Simulation summary

Compound, Symmetry, Method, B/G, Longitudinal sound velocity [km/s], vt [km/s], Mean sound velocity vm [km/s], Debye temperature θD [K], Amorphous limit of the lattice thermal conductivity [W m-1 K-1]
monoclinic Ba2Pd(AsO4)2, C2/m, DFT (r2SCAN), 2.78, 4.21, 2.08, 2.33, 267, 0.69